Crystal & Symmetry & Case & Functional & Remark & Result \\
\hline
GaPd2Sr & R-3m & - & GGA-PBEsol & - & Debye temperature from elastic constants 229.1 K \\
ordered CdW0.5Mo0.5N2 & P-6m2 & on the lattice of Zn2WMoN4 & LDA & doubtful: the gap is so narrow that the bands may be crossed or inverted & calculated lowest direct bandgap 1.389 eV \\
ordered In0.75Al0.25As & P3m1 & - & GGA-PBEsol & - & atomic volume 26.8 Å3/atom \\
Ba2Se2S & Cmc21 & - & GGA-PBEsol & - & isotropic aggregate V_S 1.886 km s⁻¹; Debye temperature from elastic constants 201.1 K \\
ZnRbCsTe & F-43m & - & TASK & - & conduction-band effective mass 0.44 m₀ \\
AgCs5Cl4 & I4/mmm & -0.8% uniaxial strain along [001] & r²SCAN & - & lowest zone-center optical phonon frequency (negative if imaginary) 14.42 cm-1 \\
K2N3I & P4/mbm & - & GGA-PBEsol & without LO-TO splitting & highest-frequency Γ mode without LO–TO splitting 2177 cm-1 \\
Ca2MgGa3 & R-3m & - & HSE06 & - & lowest zone-center optical phonon frequency (negative if imaginary) 80.34 cm-1 \\
MgSb4O8 & P-1 & on the lattice of MgBi4O8 & r²SCAN & - & lowest zone-center optical phonon frequency (negative if imaginary) -181.9 cm-1 \\
Ni5Re & P-62m & - & GGA-PBEsol & - & lowest zone-center optical phonon frequency (negative if imaginary) 144.6 cm-1 \\
NaAuP2 & Cm & - & PBEsol+D3(BJ) & - & ΔH_f -0.15 eV atom⁻¹ \\
3C-silicon carbide & F-43m & +2.25% shear strain between [110] and [001] & GFN1-xTB (tight binding) & - & total energy per atom referenced to zero strain 3.149 meV per atom; τ 3.985 GPa \\
HgAcO6I & P312 & -3% biaxial strain in the (0001) plane & GGA-PBEsol & - & lowest zone-center optical phonon frequency (negative if imaginary) -49.84 cm-1; average ε_∞ 4.193; isotropically averaged refractive index n(λ → ∞) 2.048; optical anisotropy Δn (n_e − n_o) -0.100 \\
Al3N2Sb & P3m1 & - & GGA-PBEsol & without LO-TO splitting & highest-frequency Γ mode without LO–TO splitting 775 cm-1 \\
magnesium metasilicate & C2/m & +1.6% biaxial strain in the (001) plane & GGA-PBEsol & - & total energy per atom referenced to zero strain 4.285 meV per atom; average in-plane stress (σ_xx + σ_yy)/2 (tensile > 0) 4.511 GPa \\
Mo5W2Ta & I4/mmm & - & r²SCAN & - & cell length a 6.342 Å; c 6.342 Å; mass per unit volume 13.39 g cm⁻³; average nearest-neighbor distance 2.746 Å \\
GaMg2AgSe4 & I-42m & - & GGA-PBEsol & - & elastic stiffness constant C13 45.87 GPa; elastic stiffness constant C33 62.52 GPa; elastic stiffness constant C44 21.84 GPa; VRH Poisson's ratio 0.361; longitudinal sound speed in the polycrystalline material 4.085 km s⁻¹; isotropic aggregate V_S 1.904 km s⁻¹ \\
Ir2RhNb & P4/mmm & - & rSCAN & - & atomic volume 14.7 Å3/atom \\
Na2RbBN2 & I4/mmm & - & HSE06 & - & calculated lowest direct bandgap 3.664 eV \\
ordered PbS0.5Se0.25Te0.25 & P4mm & - & AM05 & - & ΔH_f -0.50 eV atom⁻¹ \\
ordered Ga0.4Al0.6As0.6Sb0.4 & Imm2 & -1.5% biaxial strain in the (001) plane & HSE06 & without LO-TO splitting & highest-frequency Γ mode without LO–TO splitting 381 cm-1 \\
TaMoN2 & Pmma & - & mBEEF & - & DOS within ~0.2 eV of E_F 0.428 states/eV per atom \\
YCd2AsO6 & R3 & on the lattice of YCd2SbO6 & GAM & - & average ε_∞ 4.652; isotropically averaged refractive index n(λ → ∞) 2.157 \\
FrBe2BO3F2 & R32 & -2% biaxial strain in the (0001) plane & HSE06 & - & calculated lowest direct bandgap 7.166 eV \\
Al2Co2Ge & P-3m1 & - & GGA-PBEsol & - & DOS within ~0.2 eV of E_F 0.625 states/eV per atom; G_H 94.52 GPa; Young's modulus (Voigt–Reuss–Hill average) 237.6 GPa; elastic stiffness constant C11 287.2 GPa; elastic stiffness constant C12 123.9 GPa; elastic stiffness constant C13 85.81 GPa \\
Ti2Hf2N4SO & Amm2 & - & SCAN+rVV10 & - & ΔH_f -1.98 eV atom⁻¹ \\
AlGa3BSb5 & Imm2 & - & rev-vdW-DF2 & - & atomic volume 27.7 Å3/atom \\
ZnAgAu2 & P4/mmm & - & LDA & - & DOS within ~0.2 eV of E_F 0.269 states/eV per atom; mean carrier speed at the Fermi energy 11.10 10⁵ m/s \\
ordered Ga0.5In0.5P0.5Sb0.5 & I212121 & - & r²SCAN & - & ΔH_f -0.27 eV atom⁻¹ \\
ZrCu4Te4 & I-42m & on the lattice of Cu4TiTe4 & BEEF-vdW & - & calculated E_gap 1.23 eV \\
Li2SiTeO6 & R3 & - & GGA-PBEsol & - & hole effective mass (harmonic mean over directions) 3.090 m₀; G_H 42.11 GPa; Young's modulus (Voigt–Reuss–Hill average) 109.6 GPa; elastic stiffness constant C11 298.8 GPa; elastic stiffness constant C12 108.7 GPa \\
CdLi2GeSe2S2 & P1 & - & r²SCAN & - & ΔH_f -0.95 eV atom⁻¹ \\